Simulation summary

Sb$_4$O$_3$S$_3$ (C2) was studied in PBE+D3(BJ) (remark: doubtful), where its electron effective mass m* equals 0.45 m₀.
Sn2NF4I (Pmmm) was studied in PBEsol, where its formation energy per atom equals -1.02 eV/atom.